Fe7Si in I4/mmm, (100) facet, 9.8 Å film / PBEsol / DOS near EF (about ±0.2 eV): 0.962 states/eV per atom / DOS spin polarization near EF: -0.71 % / maximum spin magnetic moment on a single atom: 2.537 Bohr magnetons
In8Te2Se3S3, neutral V_{Te} center (site 2 of 2) in a sheet, 32-atom cell / vdW-DF2 (remark: doubtful) / electron affinity: 4.99 eV
MgLa2Zn4In3 in C222 / r²SCAN+SOC / DOS near EF (about ±0.4 eV): 0.364 states/eV per atom
W7Ag in Cmmm, (100) facet, 4.7 Å film / r2SCAN / mean nearest-neighbour distance: 2.582 Å / vertical distance between the film's topmost and bottommost nuclei: 3.934 Å / closest atom–atom distance: 2.466 Å
CdGePAs in I212121 / MACE-MPA-0 (machine-learned potential) / G_VRH: 20.73 GPa / polycrystalline Young's modulus (Hill): 55.73 GPa / isotropic Poisson ratio (VRH): 0.344 / polycrystalline longitudinal elastic wave velocity vl: 4.213 km s⁻¹ / vt (polycrystal): 2.055 km s⁻¹ / Debye temperature (elastic): 236.3 K
Zr2Ag3 in P4/nmm, (100) facet, 5.2 Å film / PET-OMat-S (machine-learned potential) / γ_surf: 1.44 J/m²
NiCu4 in I4/m / r2SCAN / lattice parameter a: 5.603 Å / c: 3.563 Å / mass density: 9.290 g cm⁻³ / mean nearest-neighbour distance: 2.499 Å / closest atom–atom distance: 2.498 Å
Ge4SSe3 in Pm / rev-vdW-DF2 / G_VRH: 19.62 GPa / polycrystalline Young's modulus (Hill): 48.04 GPa / isotropic Poisson ratio (VRH): 0.224
Pd2AuAgSn4 in P-3m1 / SevenNet-l3i5 (machine-learned potential) (remark: without LO-TO splitting) / ω_max(Γ): 159 cm⁻¹
Ni2SSe3 in C2/m / MS0 / DOS near EF (about ±0.4 eV): 0.404 states/eV per atom
Ga4Al2PBi3Sb2 in P1 / PET-OMat-S (machine-learned potential) / K0: 43 GPa
Mg2Zn3S4Se in Cm, neutral V_{Zn} center (next to 4 S), 30-atom cell / r2SCAN / mean outward displacement of first-shell atoms from the defect site: 0.047 Å / maximum atomic displacement in the host lattice: 0.088 Å
LaIr2GaGe in P4/nmm, (100) facet, 10.5 Å film / r²SCAN+D3(BJ) / vacuum work function: 3.77 eV
Sr2TeH2 in I4/mmm, (100) facet, 10.3 Å film / PBEsol (remark: doubtful) / vacuum work function: 2.97 eV
TiPdIn in P63/mmc, (10-10) facet, 12.0 Å film / r²SCAN+D3(BJ) / γ_surf: 2.09 J/m²
SrZn11 in I41/amd, Ga_{Zn} center (site 3 of 3), 1 in 22 / PET-OMat-S (machine-learned potential) / ΔE_sub: 0.06 eV